Cu2HfS3 (P21/m), (010) surface, 5.5 Å film by r2SCAN+D3(BJ) → surface energy 0.93 J/m^2
Ti4CP2N (#164), (11-20) facet, film thickness 7.8 Å by PET-OMAD-S (machine-learned potential) → surface energy 2.47 J/m^2
IrGe (#62), (100) facet, film thickness 11.1 Å by r²SCAN → surface energy 2.23 J/m^2
Al6Cu3Co (#156), (11-20) facet, film thickness 8.1 Å by WC (remark: doubtful: it includes the strain energy of another functional's geometry) → surface energy 1.60 J/m^2
Zn2Cd3MgS6 (#157), (10-10) facet, film thickness 17.9 Å by PBEsol → surface energy 0.38 J/m^2
Nb5V (C2/m), (100) surface, 4.8 Å film by r2SCAN+SOC (remark: doubtful: it includes the strain energy of another functional's geometry) → surface energy 2.25 J/m^2
RuLiO3 (#62), (001) facet, film thickness 5.0 Å by HISS (remark: doubtful: it includes the strain energy of another functional's geometry) → surface energy 1.12 J/m^2
MnCo2Ga3 (P4/mmm), (110) surface, 3.9 Å film by PBEsol → surface energy 1.82 J/m^2
SnCoU (#189), (10-10) facet, film thickness 12.0 Å by MACE-MPA-0 (machine-learned potential) → surface energy 1.44 J/m^2
Ta2HfC2 (#71), (010) facet, film thickness 6.5 Å by PET-OMAD-S (machine-learned potential) → surface energy 2.37 J/m^2
Sc2Te3 (#15), (010) facet, film thickness 18.3 Å by HSE06 → surface energy 0.31 J/m^2
AlB2-type ZrB2, (10-11) facet, film thickness 6.5 Å by PBEsol → surface energy 3.15 J/m^2
InAl3P4 (Cm), (010) surface, 3.9 Å film by HSE06 → surface energy 0.67 J/m^2
Pt2W (#63), (001) facet, film thickness 4.5 Å by PBEsol → surface energy 2.25 J/m^2
AlZnPdBa (#160), (11-20) facet, film thickness 8.7 Å by r2SCAN+SOC → surface energy 0.84 J/m^2
ZnNiHf2N (#129), (100) facet, film thickness 6.8 Å by HSE06 (remark: doubtful: it includes the strain energy of another functional's geometry) → surface energy 1.76 J/m^2
Al (Fm-3m), (001) surface, 8.0 Å film by PBEsol → surface energy 1.09 J/m^2; vs measured: Al (fcc, Fm-3m): mean surface energy = 1.1 J/m²
NiTaB (#63), (001) facet, film thickness 7.6 Å by CHGNet 0.3.0 (machine-learned potential) → surface energy 2.13 J/m^2
InAg4Au (#65), (100) facet, film thickness 6.1 Å by r²SCAN → surface energy 0.94 J/m^2
Cu3Ge (#139), (100) facet, film thickness 11.0 Å by HSE06 (remark: doubtful: it includes the strain energy of another functional's geometry) → surface energy 1.16 J/m^2
RbBr2Cl (#8), (010) facet, film thickness 5.1 Å by LDA (remark: doubtful: it includes the strain energy of another functional's geometry) → surface energy 0.13 J/m^2
AuNaO2 (#63), (100) facet, film thickness 7.2 Å by HISS (remark: doubtful: it includes the strain energy of another functional's geometry) → surface energy 0.20 J/m^2
AlAuLa (#44), (100) facet, film thickness 4.6 Å by PBEsol → surface energy 1.25 J/m^2
Ni2MgCa2 (#71), (100) facet, film thickness 12.4 Å by OFR2 (remark: doubtful: it includes the strain energy of another functional's geometry) → surface energy 0.98 J/m^2